Calculated properties

tetragonal calcium copper fluoride (CaCuF₄) (I4/mcm), neutral vacancy on the Ca sublattice, supercell size: 24 atoms
functional: GGA-PBE
total spin magnetic moment of the cell: 2 Bohr magnetons
largest atomic spin magnetic moment: 0.358 Bohr magnetons